Calculated properties

LAK with a full core hole on r²SCAN geometries gives an O atom (neighbours Ga at 1.82 Å (which has 4 O), Zn at 1.93 Å (4 O), In at 2.29 Å (6 O)) in amorphous InGaZnO_x (In/Ga/Zn molar ratio 1/1/2) (defect-free, melt-quenched sample 4, broadened by 1 eV, energy scale aligned to the experimental peak of ZnO) (remark: such values missed their lab check; a learned potential made the glass) a X-ray absorption onset E$_{onset}$ at the O K edge (0.25 Mb criterion) of 531.57 eV, an O K-edge XAS centroid (528–548 eV) of 538.19 eV, an energy of the 1st of 2 peaks in the oxygen K-edge X-ray absorption spectrum of 534.2 eV and an O K-edge XAS peak position (peak 2 of 2) of 545.5 eV.
r2SCAN predicts that the vacancy–O complex (VW–OSe) in 2H-tungsten(IV) selenide (2H polytype, at the measured lattice, charge -2, atom: Se with 2 W at 2.47 to 2.52 Å, 2.5 Å from the defect) (remark: the ground state's spin is unsure) has a Se Bader charge q (ground state) of -0.53 e and a shift in the QTAIM atomic charge of Se from its value in the defect-free crystal of 0.02 e.
r2SCAN gives H_i point defect near the interface of a-HfO$_{2}$ on a-InGaZnO$_{4}$ (d = 0.3 Å from interface 1 into a-HfO$_{2}$, bonding: 1 O (q = +1), 1 In + 1 Zn (q = -1)) (remark: one site in one model; its depth differs with its charge; the same calculation in HSE06 missed its lab check) an effective U for charge state 0 of -4.78 eV.
transition-state theory on r²SCAN+rVV10 gives the reaction TiCl4 → TiCl3* + Cl* at a full inhibitor layer of acetic acid (bound by AcOH → C2H3O2* + ½ H2; 7.6 per nm²), less one molecule per cell, on clean (0001) surface of ruthenium (surface cell area 1.57 nm², p = 10 Pa) (remark: not checked against measurements; from a constrained structure, not a true saddle; includes a rearrangement of the surface; the product can fall back, so it assumes a further step that takes 1 s; the top may be a constrained point on the way into the layer; with estimated vibrations) a log10 of the net turnover frequency in s⁻¹ at 150 °C, neglecting competing reactions of -4.6, a log10 of the net turnover frequency in s⁻¹ at 250 °C, neglecting competing reactions of -6.2 and a log10 of the net turnover frequency in s⁻¹ at 350 °C, neglecting competing reactions of -7.2.